DFT results

## methylated a-SiO2 (SiOCH model) with 2.8 Si-CH3 and 1.4 OH per nm², reaction CHO2* + H2 → HCOOH + H* at a full inhibitor layer of HCOOH (bound by HCOOH + OH* → CHO2* + H2O; 1.4 per nm²), 1.45 nm² cell, gas at 10 Pa
transition-state theory on ωB97M-V//r2SCAN+rVV10 results
remark: r2SCAN+rVV10 missed its lab check on layers' densities and losses; one patch of a glass that a learned potential made; the loss may only thin the layer; the slab may have a lower form
base-10 logarithm of the per-site net rate in s⁻¹ at 150 °C, assuming no competing reactions: -21.9
base-10 logarithm of the per-site net rate in s⁻¹ at 250 °C, assuming no competing reactions: -17.3
base-10 logarithm of the per-site net rate in s⁻¹ at 350 °C, assuming no competing reactions: -14.2
base-10 logarithm of the per-site net rate in s⁻¹ at 450 °C, assuming no competing reactions: -12.0